Simulation summary

According to PBE, AgScO2 [R3m] (at the lattice parameters of AgGaO2) has a ⟨dNN⟩ of 2.079 Å and a Sc-site bond length averaged over the 6 nearest neighbours of 2.071 Å.